GLLB-SC predicts that wurtzite BeO (-1% isotropic strain within the (10-10) plane) has a theoretical band gap E_g of 11.46 eV. As measured, unstrained BeO (P63mc) has a band gap of 10.6 eV.

PBEsol predicts that HfV2C2N (P3m1) (on the lattice of HfTi2C2N) has a D(E) averaged from about 0.2 eV below to about 0.2 eV above E_F of 0.423 states/eV per atom, a polarization-averaged intraband plasma energy of 3.470 eV, a basal-plane Drude plasma energy ħω_p of 4.005 eV, an intraband plasma frequency ω_p (E ∥ c) of 2.009 eV, a directionally averaged resistivity–mean free path product of 14.78 10⁻¹⁶ Ω m² and a basal-plane resistivity scaling figure of merit (ρ_0λ) of 11.21 10⁻¹⁶ Ω m².

evGW@r²SCAN gives MgZrO3 (R-3c, #167) a theoretical band gap E_g of 6.59 eV.

HSE06+D3(BJ) predicts that Rh3P3I5Cl (P31m, #157) has a theoretical band gap E_g of 0.56 eV.

PBEsol+D3(BJ) gives Al3As2Sb (I-4m2, #119) (remark: doubtful: it includes the strain energy of another functional's geometry) a formation energy from the elements of -0.22 eV per atom.

LDA predicts that Ag2CuSbTe4 (I-42m, #121) (remark: without LO-TO splitting) has a maximum zone-center phonon frequency (no LO-TO splitting) of 188 cm-1.

HSE12s predicts that V2Zn5In (C222, #21) has a theoretical band gap E_g of 0.00 eV.

MACE-MPA-0 (machine-learned potential) gives tistarite (Ti2O3) a formation energy from the elements of -3.03 eV per atom. In the lab, it shows a formation enthalpy of -1520.8 kJ/mol, or -3.1525 eV/atom (298 K).